Computed values

[HSE] 4H-silicon carbide, Vac_{C}–O_{C} pair, in the lowest form on its migration path (remark: a rival form or path lies close; not checked against measurements): minimum principal component of the elastic dipole tensor for q = 0 (positive = expansive) = -23.5 eV, P_2 (q = 0), elastic dipole tensor eigenvalue with P_1 ≤ P_2 ≤ P_3 (positive for expansion) = 3.4 eV, largest principal value of the elastic dipole tensor in charge state 0 (positive for lattice expansion) = 12.4 eV